First-principles data

| compound | system | method | remark | result |
|---|---|---|---|---|
| the gas-phase reaction AlH2(N(CH3)2) → AlH(N(CH3)2) + H | - | CCSD(T)//PBE0-D3(BJ) | not checked against measurements | molar enthalpy of reaction at 298 K 360.1 kJ/mol |
| Mo(110)-(2×1)-O (θ = 1/2, 3-fold hollow sites) | Si atom (in Cl4Si2; bonded to 2 Cl and Si, and to O of the surface; one of 2 alike) of reacted Si2Cl6 (split into Cl4Si2 (on O) and 2 × Cl (on Mo)), coverage 0.89 per nm² | r2SCAN on r2SCAN+rVV10 geometries | other products may be lower | ground-state partial charge on Si from Bader analysis 2.28 e; Q_Bader of Si (final state, incl. core-hole charge) 1.55 e; increase in the adsorbate's Bader electron population with the core hole (an overestimate of the charge transfer) 0.69 |
| the Σ83 (735)[11-2] symmetric tilt grain boundary in fcc Au | - | RPBE | not checked against measurements | work of separation, W_sep 0.93 J/m2 |
| low-density amorphous InGaZnO₄ (5.24 g/cm³) | O atom (bonded to 2 Ga and 2 Zn; 2.25 Å from the defect) at interstitial H (charge -1; as a hydroxyl; nearest metals Ga at 2.6 Å, In at 2.7 Å, In at 2.7 Å, In at 2.9 Å and Zn at 3.0 Å) | LAK on r2SCAN geometries | such values missed their lab check; a learned potential made the glass; metals trap two of the electrons, and in HSE06 such forms are almost never as stable as charge +1; includes a lasting rearrangement of the glass | ¹⁷O quadrupole coupling C_Q (eQV_zz/h) 2.90 MHz |